formula	space group	case	theory	conduction-band effective mass [m_e]
PtSnHf2S8	P2/m	-2.4% axial strain in the [100] direction	revPBE	0.46